Calculated properties

## As₂Se₃ (C2/m), 2D form, 1 layer
rev-vdW-DF2 results
electron affinity: 4.61 eV

## CaBi₂O₄(001) surface (C2/m), 18.3 Å film
SCAN results
electron affinity: 3.61 eV

## ordered Sn₀.₂Ge₀.₈S₀.₈Te₀.₂(112̄0) surface (R3m), 7.8 Å film
r²SCAN results
electron affinity: 3.97 eV

## A-type Y₂O₃(101̄1) surface, 11.1 Å film
HSE06 results
electron affinity: 1.30 eV
lab value: Y2O3 (Ia-3): electron affinity = 1.84 eV